DFT results

Task: estimate the DFT-LDA result for NiAs-type scandium monotelluride in P6$_3$/mmc, no. 194 (ε$_{biax}$ = -1% in the (11-20) plane) (remark: doubtful).
Answer: mean carrier speed at the Fermi energy 3.173 10⁵ m/s

Task: estimate the HSEsol+SOC result for Nb2PtNi in P4/mmm (remark: doubtful).
Answer: mean carrier speed at the Fermi energy 5.583 10⁵ m/s

Task: estimate the TPSS result for ordered Ba$_{0.75}$Sr$_{0.25}$ in P4/mmm, no. 123.
Answer: mean carrier speed at the Fermi energy 2.628 10⁵ m/s

Q: What does DFT-LDA give for AgPtCd$_2$ in P4/mmm, no. 123 (remark: doubtful)?
A: The mean carrier speed at the Fermi energy is 9.304 10⁵ m/s.

Q: What does DFT (PBEsol) give for ZnNiY$_2$ in P4/mmm, no. 123 (remark: doubtful)?
A: The mean carrier speed at the Fermi energy is 4.168 10⁵ m/s.

Task: estimate the DFT (PBEsol) result for InAuNiPd in Pmmm, no. 47 (ε$_{biax}$ = -1% in the (001) plane) (remark: doubtful).
Answer: mean carrier speed at the Fermi energy 4.121 10⁵ m/s

Q: What does WC give for CdPd$_2$Pt in P4/mmm, no. 123 (remark: doubtful)?
A: The mean carrier speed at the Fermi energy is 3.657 10⁵ m/s.

Task: estimate the optB86b-vdW result for ScNb2Zn in P4/mmm (remark: doubtful).
Answer: mean carrier speed at the Fermi energy 2.533 10⁵ m/s

Task: estimate the mBEEF result for B2 MnPd in Pm-3m (-1% biaxial strain in the (110) plane) (remark: not the ground state; doubtful).
Answer: mean carrier speed at the Fermi energy 5.493 10⁵ m/s

Q: What does DFT (PBEsol) give for SnNi in P6$_3$/mmc, no. 194 (keeping the IrSn lattice) (remark: doubtful)?
A: The mean carrier speed at the Fermi energy is 5.503 10⁵ m/s.

Q: What does DFT (r2SCAN) give for CuSn in R-3m, no. 166 (remark: doubtful)?
A: The mean carrier speed at the Fermi energy is 13.08 10⁵ m/s.

Task: estimate the BLYP result for MoTa$_2$Nb in F-43m, no. 216 (keeping the NbW$_2$Mo lattice) (remark: doubtful).
Answer: mean carrier speed at the Fermi energy 5.882 10⁵ m/s